crystal & symmetry & case & theory & off-center displacement of Y [Å] \\
\hline
bixbyite In2O3 & Ia-3 & Y on In's site, C2-symmetric In site, charge +2 & DFT (r2SCAN) & 0.22 \\